Calculated properties

SiO2 on a Si(110) substrate, Si dangling bond (backed by three Si, a centre of the Pb family) near the interface, 0.9 Å into the Si from interface 1, total charge 0, reaction: Si• + NH3 → Si-NH2 + H | HISS + transition-state theory with a kT/h prefactor (remark: one path at one site in one model; the bonds that change differ from those named; the released atom ends up bonded, not free; the products have a lower arrangement; not checked against measurements) | log10 of the zero-point-corrected reverse rate per second (at 125 °C) 8.5 | log10 of the zero-point-corrected reverse rate per second (at 400 °C) 10.6
Ge dangling bond back-bonded to three Si atoms near the SiO2/relaxed Si0.75Ge0.25(001) interface, 0.5 Å into the Si0.75Ge0.25 from interface 2, total charge 0, reaction: Ge• + H2O → Ge-OH + H | r2SCAN + transition-state theory with a kT/h prefactor (remark: one path at one site in one model; the released atom ends up bonded, not free; an end point may not be fully relaxed; the products have a lower arrangement; not checked against measurements) | log10 of the zero-point-corrected reverse rate per second (at 125 °C) 7.1 | log10 of the zero-point-corrected reverse rate per second (at 400 °C) 9.7
DB_In (back bonds to 2 As + 1 O) near the HfO2/InAs interface on the In-terminated (001) face of InAs, 0.3 Å into the InAs from interface 1, the upper cation-terminated (001) face of InAs against HfO2, total charge 0, reaction: In• + NH3 → In-NH2 + H | r2SCAN+rVV10 + transition-state theory with a kT/h prefactor (remark: one path at one site in one model; the released atom ends up bonded, not free; not checked against measurements) | log10 of the zero-point-corrected reverse rate per second (at 125 °C) 2.5 | log10 of the zero-point-corrected reverse rate per second (at 400 °C) 7.0
an O vacancy near the interface of amorphous HfO2 on monolayer MoS2, 1.6 Å into the amorphous HfO2 from interface 2, total charge 0, reaction: the O vacancy + H2 → 2 H on its cations | r2SCAN+rVV10 + transition-state theory with a kT/h prefactor (remark: one path at one site in one model; a lower spin state wasn't relaxed; not checked against measurements) | log10 of the zero-point-corrected reverse rate per second (at 125 °C) 5.9 | log10 of the zero-point-corrected reverse rate per second (at 400 °C) 9.0
O vacancy near the amorphous HfO2/amorphous SiO2 interface, 5.6 Å into the amorphous HfO2 from interface 2, total charge +1, reaction: H in the O vacancy → the vacancy + H on a nearby anion | r2SCAN + transition-state theory with a kT/h prefactor (remark: one path at one site in one model; the products have a lower arrangement; not checked against measurements) | log10 of the zero-point-corrected reverse rate per second (at 125 °C) 8.4 | log10 of the zero-point-corrected reverse rate per second (at 400 °C) 10.5
an As dangling bond (backed by two Ga and one In) near the interface of Al2O3 on In0.5Ga0.5As(110), 1.0 Å into the In0.5Ga0.5As from interface 1, the upper (110) face of In0.5Ga0.5As against Al2O3, total charge 0, reaction: among the atoms of As• + HF, a step that breaks As-H and forms As-H | LC-ωPBE + transition-state theory with a kT/h prefactor (remark: one path at one site in one model; a more direct path may be much lower; not checked against measurements) | log10 of the zero-point-corrected reverse rate per second (at 125 °C) -18.1 | log10 of the zero-point-corrected reverse rate per second (at 400 °C) -5.2
regular O atom near the interface of amorphous SiO2 on rutile SnO2(101), 0.3 Å into the rutile SnO2 from interface 1, total charge +1, reaction: O-H → H on another O, sought towards the channel's middle | r2SCAN + transition-state theory with a kT/h prefactor (remark: one path at one site in one model; not checked against measurements) | log10 of the zero-point-corrected reverse rate per second (at 125 °C) -0.2 | log10 of the zero-point-corrected reverse rate per second (at 400 °C) 5.4
C_3≡Si• defect near the interface of SiO2 on the polar faces of 4H-SiC, 0.8 Å into the 4H-SiC from interface 1, the Si face, (0001), of 4H-SiC against SiO2, total charge 0, reaction: Si-H + H′2 → Si-H′ + HH′ | r2SCAN+rVV10 + transition-state theory with a kT/h prefactor (remark: one path at one site in one model; an end point may not be fully relaxed; the products have a lower arrangement; the same calculation in HSE06 missed its lab check) | log10 of the zero-point-corrected reverse rate per second (at 125 °C) -19.7 | log10 of the zero-point-corrected reverse rate per second (at 400 °C) -6.2
intact Al–Sn bond near the interface of amorphous Al2O3 on a SnO(001) substrate, 0.7 Å into the SnO from interface 1, total charge 0, reaction: Al-Sn + HF → Al-F + H-Sn | HISS + transition-state theory with a kT/h prefactor (remark: one path at one site in one model; may include a change elsewhere in the stack; more than one step, with one saddle converged; the end differs between HSE06 and r2SCAN; not checked against measurements) | log10 of the zero-point-corrected reverse rate per second (at 125 °C) -13.0 | log10 of the zero-point-corrected reverse rate per second (at 400 °C) -2.2
DB_In (back bonds to 2 P + 1 O) near the Al2O3/InP interface on the In-terminated (001) face of InP, 0.4 Å into the InP from interface 2, the lower cation-terminated (001) face of InP against Al2O3, total charge +1, reaction: In-H + H in a bond of the channel → bare In + H2 | HSE06 + transition-state theory with a kT/h prefactor (remark: one path at one site in one model; the atom ends bonded to another, not bare; the bonds that change differ from those named; not checked against measurements) | log10 of the zero-point-corrected reverse rate per second (at 125 °C) -4.5 | log10 of the zero-point-corrected reverse rate per second (at 400 °C) 2.9
Si dangling bond (backed by two N and one O) near the interface of SiO2 on Si3N4, 0.7 Å into the amorphous Si3N4 from interface 2, total charge +1, reaction: Si-H → bare Si + H on a nearby anion | HSE06 + transition-state theory with a kT/h prefactor (remark: one path at one site in one model; not checked against measurements) | log10 of the zero-point-corrected reverse rate per second (at 125 °C) -16.0 | log10 of the zero-point-corrected reverse rate per second (at 400 °C) -3.9
single O vacancy near where Al2O3 meets the As-terminated (001) face of GaAs, 5.9 Å into the amorphous Al2O3 from interface 1, the upper As-terminated (001) face of GaAs against Al2O3, total charge +1, reaction: H in the O vacancy → the vacancy + H on a nearby anion | HISS + transition-state theory with a kT/h prefactor (remark: one path at one site in one model; may include a change elsewhere in the stack; the products have a lower arrangement; not checked against measurements) | log10 of the zero-point-corrected reverse rate per second (at 125 °C) 2.8 | log10 of the zero-point-corrected reverse rate per second (at 400 °C) 7.1
Ge•(Si₂Ge) dangling bond near the relaxed Si0.5Ge0.5(001)/SiO2 boundary, 0.5 Å into the Si0.5Ge0.5 from interface 2, total charge 0, reaction: Ge-H + HF → Ge-F + H2 | RPBE + transition-state theory with a kT/h prefactor (remark: one path at one site in one model; the products have a lower arrangement; not checked against measurements) | log10 of the zero-point-corrected reverse rate per second (at 125 °C) 2.1 | log10 of the zero-point-corrected reverse rate per second (at 400 °C) 6.8
an O vacancy near the interface of Al2O3 on GaN(0001), 2.7 Å into the amorphous Al2O3 from interface 1, the Ga face, (0001), of GaN against Al2O3, total charge +2, reaction: H in the O vacancy + H on a nearby anion → the vacancy + H2 | r2SCAN + transition-state theory with a kT/h prefactor (remark: one path at one site in one model; not checked against measurements) | log10 of the zero-point-corrected reverse rate per second (at 125 °C) 6.0 | log10 of the zero-point-corrected reverse rate per second (at 400 °C) 9.0
•Ge≡Ge3 defect near the GeO2/Ge(111) interface, 1.0 Å into the Ge from interface 1, total charge 0, reaction: Ge• + H2 → Ge-H + H | LC-ωPBE + transition-state theory with a kT/h prefactor (remark: one path at one site in one model; the released atom ends up bonded, not free; may include a change elsewhere in the stack; not checked against measurements) | log10 of the zero-point-corrected reverse rate per second (at 125 °C) -6.2 | log10 of the zero-point-corrected reverse rate per second (at 400 °C) 1.8